Simulation summary

bond scission of adsorbed Ta(CO)$_{2}$ that gives Ta(CO)* and CO* on the Si-terminated (10-12) surface of TaSi$_{2}$; rev-vdW-DF2 (remark: this method puts whole depositions too far uphill; the surface itself rearranges); reaction energy for separately adsorbed reactants and products: -0.21 eV
loss of one H atom from adsorbed SiH$_{3}$Cl to the surface, forming SiH$_{2}$Cl* and H*, on Si-terminated NiSi$_{2}$(111); optB88-vdW//rev-vdW-DF2 (remark: not checked against measurements); reaction energy for separately adsorbed reactants and products: -0.73 eV
the reaction SiFI* → SiI* + F* on Si-terminated C54-TiSi2(111); r²SCAN+rVV10//rev-vdW-DF2 (remark: not checked against measurements); reaction energy for separately adsorbed reactants and products: 0.31 eV
clean Mo(110), reaction HfCl4 → HfCl3* + Cl* at a full inhibitor layer of 3-hexyne (bound by hexyne → C6H9* + ½ H2; 3.3 per nm²), less one molecule per cell,, slab cell with a surface area of 1.54 nm²; rev-vdW-DF2//r²SCAN+rVV10 (remark: not checked against measurements); energy of the adsorbed products relative to the separated reactants: -1.76 eV
the reaction Pt(CH3C(O)CHC(CH2)O)* → Pt* + CH3C(O)CHC(CH2)O* on Pt(111); optB88-vdW//rev-vdW-DF2 (remark: this method puts whole depositions too far uphill); reaction energy for separately adsorbed reactants and products: 0.63 eV
the reaction CO2* → CO* + O* on Ru(10-11); rev-vdW-DF2 (remark: not checked against measurements); reaction energy for separately adsorbed reactants and products: -1.28 eV
CCHCHCH(C)O(a) → CHCHC(a) + CCHO(a) on the iridium (211) surface; optB88-vdW//rev-vdW-DF2 (remark: not checked against measurements); reaction energy for separately adsorbed reactants and products: -0.67 eV
clean β-Si$_{3}$N$_{4}$(0001), etch step HF(g) → F (on 1 Si) + H (on 1 N) (HF splitting its H-F bond, starting over Si and N), A = 1.50 nm² per surface cell; ωB97M-V//r²SCAN+rVV10 (remark: not checked against measurements; the surface is metastable, as it has a lower form); ΔE from the separated reactants to the product: -3.73 eV; overall reaction energy of the same dissociative step from non-interacting reactants to the most stable final state found (which may not be bonded as written): -4.21 eV
clean W(110), reaction HfCp2Me2 → Hf(C5H5)2Me* + Me* (HfCp2Me2 = bis(cyclopentadienyl)dimethylhafnium) at a full inhibitor layer of acetylacetone (enol) (bound by Hacac → C5H7O2* + ½ H2; 2.7 per nm²), less one molecule per cell,, slab cell with a surface area of 1.48 nm²; rev-vdW-DF2//r²SCAN+rVV10 (remark: not checked against measurements); energy of the adsorbed products relative to the separated reactants: -0.63 eV
elementary reaction Ta(NH)I$_{2}$* + H* → Ta(NH)I* + HI* on ε-TaN(10-11) with N termination; rev-vdW-DF2 (remark: this method puts whole depositions too far uphill); reaction energy for separately adsorbed reactants and products: 2.42 eV
dissociation of adsorbed Rh(C$_{2}$H$_{4}$) into adsorbed Rh and adsorbed C$_{2}$H$_{4}$ on the mixed Al/Rh-terminated RhAl(110) surface; optB88-vdW//rev-vdW-DF2 (remark: this method puts whole depositions too far uphill); reaction energy for separately adsorbed reactants and products: 0.32 eV
AlN(0001) with every outermost Al atom capped, 75% by NH$_{2}$ and 25% by NH$_{3}$, reaction N-H* + Mo(NMe2)4 → N-Mo(NMe2)3* + HNMe2 (Mo(NMe2)4 = tetrakis(dimethylamido)molybdenum), slab cell with a surface area of 1.00 nm²; optB88-vdW//r²SCAN+rVV10 (remark: not checked against measurements; a structure isn't fully relaxed; its electronic state is in doubt; the polar slab has an unscreened field); energy of the adsorbed products relative to the separated reactants: -0.82 eV; byproduct desorption energy, E$_{des}$: 0.51 eV
cyclo[CH$_{2}$CH$_{2}$CH$_{2}$CH$_{2}$CH$_{2}$CH]* -> cyclo[CH$_{2}$CH$_{2}$CH$_{2}$CH$_{2}$CHCH]* + H* on Si-terminated Mo$_{3}$Si(110); RPBE//rev-vdW-DF2 (remark: not checked against measurements); reaction energy for separately adsorbed reactants and products: 0.83 eV
loss of one O atom from adsorbed CCCHCHCHO to the Cu(111) surface, leaving CHCHCHCC* and O*; RPBE//rev-vdW-DF2 (remark: not checked against measurements); reaction energy for separately adsorbed reactants and products: 0.97 eV
SiOCH model surface of methylated a-SiO$_{2}$ (2.8 Si-CH$_{3}$/nm², 1.4 OH/nm²), reaction O-H* + TiBr4 → O-TiBr3* + HBr, slab cell with a surface area of 1.45 nm²; HSE06-D3(BJ)//r²SCAN+rVV10 (remark: not checked against measurements; one patch of a glass that a learned potential made; the slab may have a lower form); energy of the adsorbed products relative to the separated reactants: -0.77 eV; ΔE$_{rxn}$ (separated reactants → separated products): -0.38 eV; ΔE$_{r}$ for non-interacting reactants going to non-interacting products, with the surface annealed: -0.52 eV; byproduct desorption energy, E$_{des}$: 0.39 eV
bond scission of adsorbed CH$_{3}$C(C)CH$_{2}$ that gives CH$_{2}$CC* and CH$_{3}$* on the Al-terminated (100) surface of RuAl; r²SCAN+rVV10//rev-vdW-DF2 (remark: not checked against measurements); reaction energy for separately adsorbed reactants and products: 0.48 eV